{"formula": "CaCd2ZnTe4", "sg": "R3m", "xc": "DFT-HSE06", "calculated smallest direct gap [eV]": 1.702}